First-principles data

formula & space group & method & calculated band gap by HISS [eV] & calculated excess of the least direct gap over the band gap by HISS [eV] \\
\hline
GaSi2PO2N4 & P1 & HISS & 7.07 & 0.14 \\